Within r2SCAN on r2SCAN+rVV10 geometries, a surface O atom (bonded to H and Si, and to Hf of the adsorbate; donating an H bond to O; 0.1 Å below the adsorbate-free surface's top heavy atom) beside the adsorbed product of the step O-H* + HfBr4 → O-HfBr3* + HBr on silanol-terminated SiO2 (α-cristobalite, (101) face) with 4.9 single ≡Si–OH sites per nm² (adsorbed at a surface density of 0.61 × 10¹⁴ per cm²) (remark: the product may have lower forms) is found to have a ground-state Bader charge of O of -1.49 e and a final-state partial charge on O from Bader analysis, including the charge of the core hole of -1.06 e. Within r2SCAN on r2SCAN+rVV10 geometries, an O atom (in Cl2MoO; bonded to Mo, and to 2 Co of the surface) of the adsorbed product of the step MoO2Cl2 → MoOCl2* + O* on pristine cobalt (0001) substrate (adsorbed at a surface density of 1.19 × 10¹⁴ per cm²) (remark: the product may have lower forms) is found to have a ground-state Bader charge of O of -0.97 e, a final-state partial charge on O from Bader analysis, including the charge of the core hole of -0.70 e and a Bader electrons gained by the adsorbate upon core-hole creation (overestimates the charge transfer) of 0.85. Within r2SCAN, Pb on Zn's site in wurtzite ZnO in P63mc (charge 0, atom: O with 3 Zn at 1.96 Å and 1 Pb at 2.35 Å, 2.4 Å from the defect) is found to have a ground-state Bader charge of O of -1.27 e and a Bader charge difference Δq of O (defective minus pristine crystal) of 0.00 e. N_i in monoclinic ZrO2 in P2_1/c (charge +1, atom: O with 1 N at 1.46 Å and 3 Zr at 2.15 to 2.39 Å, 1.5 Å from the defect) was studied in r2SCAN, where its ground-state Bader charge of O equals -0.93 e and its Bader charge difference Δq of O (defective minus pristine crystal) equals 0.37 e. Within r2SCAN, the H_i–F_O complex in C-type Y2O3 (charge 0, atom: O with 4 Y at 2.19 to 2.35 Å, 4.6 Å from the defect) is found to have a ground-state Bader charge of O of -1.46 e and a Bader charge difference Δq of O (defective minus pristine crystal) of 0.01 e. A surface O atom (bonded to H and 2 Ga; 0.4 Å below the adsorbate-free surface's top heavy atom) beside reacted H2S (split into SH (on Zn) and H (on O)) on bare amorphous InGaZnO4 substrate (adsorbed at a surface density of 0.86 × 10¹⁴ per cm²) was studied in r2SCAN on r2SCAN+rVV10 geometries (remark: one small patch, and a learned potential made the glass; other products may be lower), where its ground-state Bader charge of O equals -1.30 e and its final-state partial charge on O from Bader analysis, including the charge of the core hole equals -0.95 e. A surface O atom (bonded to 6 Mg; 2.3 Å below the surface's top heavy atom; one of 12 alike) of hydroxylated MgO(111) substrate with 13.1 × 10¹⁴ bridging OH groups/cm² was studied in r2SCAN on r2SCAN+rVV10 geometries, where its ground-state Bader charge of O equals -1.66 e and its final-state partial charge on O from Bader analysis, including the charge of the core hole equals -0.93 e. Within r2SCAN on r2SCAN+rVV10 geometries, a surface O atom (bonded to H and 3 Al; 0.1 Å below the adsorbate-free surface's top heavy atom) beside reacted H2Se (split into HSe (on Al) and H (on O)) on clean α-Al2O3(0001) slab (adsorbed at a surface density of 0.73 × 10¹⁴ per cm²) (remark: other products may be lower) is found to have a ground-state Bader charge of O of -1.54 e and a final-state partial charge on O from Bader analysis, including the charge of the core hole of -0.98 e. An O atom (in C2H3O2; bonded to C, and to 2 Hf of the surface) of reacted acetic acid (split into C2H3O2 (on Hf) and H (on N)) on amine-functionalized monoclinic HfO2(001) bearing 3.8 bridging NH2 and 3.8 bridging OH groups per square nanometer (adsorbed at a surface density of 0.95 × 10¹⁴ per cm²) was studied in r2SCAN on r2SCAN+rVV10 geometries (remark: the surface is metastable, as it has a lower form; other products may be lower), where its ground-state Bader charge of O equals -1.29 e, its final-state partial charge on O from Bader analysis, including the charge of the core hole equals -0.76 e and its Bader electrons gained by the adsorbate upon core-hole creation (overestimates the charge transfer) equals 0.23. Within r2SCAN, the H_i–H_i complex in Si2N2O in Cmc2_1 (charge 0, atom: O with 2 Si at 1.62 Å, 2.3 Å from the defect) is found to have a ground-state Bader charge of O of -1.64 e and a Bader charge difference Δq of O (defective minus pristine crystal) of 0.00 e. The N_O–Mg_Hf complex in HfZrO4 in Pc (polar orthorhombic polymorph, (001) planes occupied alternately by hafnium and zirconium, defect of net charge +3 at the oxygen position 2.04 to 2.13 Å from 2 Hf and 2.17 Å from 1 Zr) was studied in r2SCAN, where its Bader charge on a single O atom at 3.1 Å from the defect centre equals -1.30 e, its ⟨q_Bader⟩ over 4 O atoms at 3.2 Å from the defect centre equals -1.35 e, its Bader charge on a single O atom at 3.4 Å from the defect centre equals -1.32 e, its Bader charge on a single O atom at 3.5 Å from the defect centre equals -1.33 e, its Bader charge on a single Zr atom at 3.8 Å from the defect centre equals 2.65 e and its Bader charge on a single O atom at 4.0 Å from the defect centre equals -1.35 e. The Ga_In–F_O complex in c-In2O3 (charge +1, on the In site with 6 O at 2.13 to 2.23 Å, atom: O with 1 Ga at 2.00 Å and 3 In at 2.22 to 2.30 Å, 2.0 Å from the defect) was studied in r2SCAN, where its ground-state Bader charge of O equals -1.28 e and its Bader charge difference Δq of O (defective minus pristine crystal) equals 0.01 e.